First-principles data

[HSE06] BeCdZn2Se4 in Pmm2: computed minimum direct energy gap = 2.438 eV
[M06-SX] In4P3Sb in I-42m: computed minimum direct energy gap = 0.942 eV
[TM] MgRh2In in Fm-3m: volume = 15.5 Å³ per atom
[SevenNet-l3i5 (machine-learned potential)] GaAlB2As4 in Amm2 (remark: without LO-TO splitting): highest-frequency Γ mode without LO–TO splitting = 638 cm^-1
[PET-MAD-S 1.6 (machine-learned potential)] InGaPSb in P3m1: lattice thermal conductivity at 300 K, averaged over x, y and z = 8.438 W/(m K), κph(300 K) perpendicular to the c axis = 8.231 W/(m K), c-axis κ_lat at 300 K = 8.851 W/(m K), mean phonon thermal conductivity κph at 300 K, excluding phonon-isotope scattering = 8.494 W/(m K)
[HSE06] TiMnPt2 in I4/mmm: computed band-gap energy = 0.00 eV
[r²SCAN] rock-salt germanium carbide: D(E) averaged from about 0.2 eV below to about 0.2 eV above EF = 0.394 states/eV per atom, mean magnitude of the group velocity on the Fermi surface = 7.146 10⁵ m/s, energy per atom referenced to the R3m structure = 938.6 meV atom⁻¹
[PBEsol] In2GaP2Bi in Cm (remark: doubtful: two programs disagree under PBEsol): lattice thermal conductivity at 300 K, averaged over x, y and z = 4.068 W/(m K), mean phonon thermal conductivity κph at 300 K, excluding phonon-isotope scattering = 4.080 W/(m K)
[PET-OMat-S (machine-learned potential)] NiAg3 in P4/mmm: ΔEf = 0.13 eV atom⁻¹
[SevenNet-l3i5 (machine-learned potential)] SrMgAgSn2 in I-4m2, ε = +3% along [001], all other strain components zero (remark: without LO-TO splitting): highest-frequency Γ mode without LO–TO splitting = 195 cm^-1
[PBEsol] NbW in Pm-3m: ΔEf = -0.04 eV atom⁻¹
[HSE06+BSE] Ba3As6N8O6 in P-3: refractive index n at 589 nm with electron-hole interaction = 2.098
[PET-OMat-S (machine-learned potential)] Ti2Ta3VC4 in C2: volume = 12.4 Å³ per atom
[r²SCAN] InGaS2 in P21/m: lowest zone-center optical phonon frequency (negative if imaginary) = 35.47 cm^-1
[WC] CaYS2 in P4/mmm: D(E) averaged from about 0.2 eV below to about 0.2 eV above EF = 0.291 states/eV per atom, mean magnitude of the group velocity on the Fermi surface = 7.835 10⁵ m/s
[GAM] Sc2InAl3N6 in P-3m1: volume = 10.3 Å³ per atom